Task: estimate the a collision-limit estimate on PBE0-D3(BJ) result for the gas-phase reaction [MoCl4]2 → 2 MoCl4 (remark: not checked against measurements; a ground state's spin is unsure).
Answer: log10 k_∞ (s⁻¹), upper bound, 200 °C 12.9

Q: What does rev-vdW-DF2 give for the reaction Al(C2H5)* → Al* + C2H5* on Al-terminated Al3Ta(110) (remark: this method puts whole depositions too far uphill)?
A: The reaction energy with each species adsorbed separately is -0.09 eV.

Q: What does HSE06-D3(BJ)//r²SCAN+rVV10 give for the reaction O-H* + MoCl5 → O-MoCl4* + HCl at a full inhibitor layer of butyl(dimethylamino)dimethylsilane (bound by SiMe2(nBu)(NMe2) + H* → SiC6H15* + C2H7N; 2.7 per nm²) on amorphous Al2O3 with 7.2 OH per nm² (1.11 nm² cell) (remark: not checked against measurements; a higher saddle may lie on the way; from a constrained structure, not a true saddle; one patch of a glass that a learned potential made; the slab has a lower form)?
A: The E_TS − E(separated reactants) is 2.50 eV, the transition-state energy relative to the adsorbed state is 3.22 eV and the ΔE_TS = E_TS(with inhibitor) − E_TS(without inhibitor), best site on each surface is 3.95 eV.

Task: estimate the ωB97M-V/SMD//B3LYP-D4 result for the intermediate in the aqueous cleavage of the Si-N bond of Si(OH)3-NH2 (a cluster model of silicon nitride) by acid hydrolysis with H3O⁺ (no further explicit waters, etchant at 1 mol/L, associative path; at this point: adduct).
Answer: Si–N(leaving group) Wiberg bond index 0.49, net atomic charge of the silicon centre from intrinsic atomic orbitals 1.90 e and IAO charge q(N) of the leaving atom -0.77 e

Q: What does r²SCAN+rVV10 give for a full inhibitor layer of octylphosphonic acid (bound by OctPO3H2 + NH2* → PC8H18O3* + NH3) on amorphous Si3N4 with 4.3 NH2 and 4.3 NH per nm² (1.16 nm² cell, 4.3 molecules per nm²) (remark: this method missed its lab check on layers' densities and losses; one patch of a glass that a learned potential made; the slab has a lower form)?
A: The average reaction energy per molecule is -1.71 eV and the re-adsorption reaction energy of the least strongly bound molecule is -1.69 eV.

Task: estimate the PBE0-D3(BJ)/SMD//B3LYP-D4 result for OH⁻-induced rupture of the Si–Si bond in the model silicon cluster SiH3-SiH3 in water (with 3 extra explicit water molecules and 1 M etchant, via an associative route) (remark: this method missed its lab check).
Answer: complexation free energy at 25 °C (reactant complex minus separated reactants) 28.5 kJ mol⁻¹, G(TS1) − G(separated reactants) for Si–O formation at 25 °C 53.5 kJ mol⁻¹, Gibbs free energy of the first intermediate (adduct) relative to the separated reactants at 25 °C 39.3 kJ mol⁻¹, G_rel of the second TS (Si–Si bond rupture, 25 °C, zero at the isolated reactants) 43.9 kJ mol⁻¹, relative Gibbs energy ΔG of INT2 (bond cleaved, incoming group bound to the central atom, 25 °C, separated reactants as zero) 31.0 kJ mol⁻¹ and Gibbs free energy change at 25 °C from the isolated reactants to the third transition state (transfer of hydrogen) 30.8 kJ mol⁻¹

Q: What does B2GP-PLYP-D3(BJ)//ωB97X-D3(BJ) give for the gas-phase dissociative ionization e⁻ + ZnEt2(NHMe2) → ZnEt(NHMe2)⁺ + C2H5 + 2 e⁻ (remark: not checked against measurements)?
A: The 0 K thermochemical limit for the reaction is 7.49 eV.

Task: estimate the one-shot HSE06 on r²SCAN+rVV10 orbitals and geometries result for a free-standing (001) slab of tetragonal (P42/nmc) HfO2 with 6 cation layers (indices based on a 3.6 × 3.6 × 5.2 Å unit cell, 1×2 in-plane supercell, no adsorbates) (remark: not checked against measurements; it may have no barrier to the lower form; only metastable; the k-mesh can miss a band edge).
Answer: mean electron affinity χ of the two faces, referenced to the bulk conduction band minimum 2.68 eV

Task: estimate the ωB97M-V//ωB97X-D3(BJ) result for gaseous TaCl5(CO) (name: carbonylpentachlorotantalum) (remark: not checked against measurements).
Answer: adiabatic IP 10.08 eV, VEA 2.41 eV, EA_ad 2.90 eV and negative-ion vertical detachment energy 3.43 eV

Task: estimate the RPBE on rescaled r²SCAN geometries result for a free-standing (112) slab, 1.8 nm thick, of TaAs (tantalum arsenide) (#109) (16 atomic layers thick, inequivalent surfaces, Ta termination on top, current in the [11-1] direction at 300 K) (remark: not checked against measurements; functionals differ widely on its moments).
Answer: G_ball/W 3.90 G₀/nm, area-specific ballistic conductance G_bal/A 0.166 ×10¹⁵ S/m², ballistic conductance per unit area relative to bulk 6.67, σ/σ_bulk in the constant relaxation time approximation with τ = τ_bulk 3.37 and percentage of ballistic conductance carried by majority-spin electrons 45 %

Task: estimate the r²SCAN ΔSCF on r²SCAN+rVV10 geometries result for an Al atom (in CH3AlCl; bonded to C and Cl, and to 2 Si of the surface) of reacted AlMe2Cl (split into CH3AlCl (on Si) and CH3 (on Si)) on bare Si(100), with buckled dimers (p(2×2)) (coverage 0.85 per nm²) (remark: not checked against measurements; other products may be lower).
Answer: chemical shift of the aluminum 2p3/2 binding energy relative to aluminum bound to 2 C and Cl in vapour-phase dimethylaluminium chloride -2.58 eV, initial-state part of the Al 2p3/2 shift (relative to Al bonded to 2 C and Cl in gaseous AlMe2Cl) 0.16 eV and final-state (screening) part of the Al 2p3/2 shift (relative to Al bonded to 2 C and Cl in gaseous AlMe2Cl) -2.74 eV

Q: What does HISS give for an O vacancy (V_O) in alpha-quartz SiO2 (#154) (spin state with total moment 0 μB for defect charge +2 and 1 μB for defect charge +1) (remark: one charge is never the lowest (negative U); one vibration describes it poorly; such values missed their lab check)?
A: The Huang–Rhys factor for lattice relaxation after the charge-state change +1 → +2, evaluated in charge state +2 is 69, the effective phonon energy at charge +2, +2/+1 configuration coordinate is 31 meV, the Huang–Rhys factor for lattice relaxation after the charge-state change +2 → +1, evaluated in charge state +1 is 65, the effective phonon energy at charge +1, +2/+1 configuration coordinate is 44 meV and the emission linewidth at 0 K for hole capture by the +1 charge state is 0.74 eV.